DFT results

methylated a-SiO2 slab modeling SiOCH, bearing 2.8 Si-CH3 groups and 1.4 OH groups per nm², reaction O-H* + CoCp(CO)2 → O-Co(CO)2* + CpH (CoCp(CO)2 = dicarbonyl(cyclopentadienyl)cobalt), 1.45 nm² surface unit cell by ωB97M-V//r2SCAN+rVV10 (remark: r2SCAN+rVV10 missed its lab check on barriers; one patch of a glass that a learned potential made; the slab may have a lower form) => activation barrier from the adsorbed state 2.00 eV, apparent activation energy relative to the separated reactants 1.19 eV
Si(111) with one H on each top Si atom, etch step (*Si)2SiF2 + HF(g) + HF(g) → (*Si)SiF3 + *SiH + HF(g) (HF breaking the Si-Si back bond, with a second HF as the proton's relay; once the site has reacted with 1 HF), surface unit cell of 1.15 nm² by HSE06-D3(BJ)//r2SCAN+rVV10 (remark: r2SCAN+rVV10 missed its lab check on barriers) => activation energy from the adsorbed state 1.60 eV, ETS relative to the separated reactants 0.93 eV, reverse reaction barrier with the products still adsorbed 2.18 eV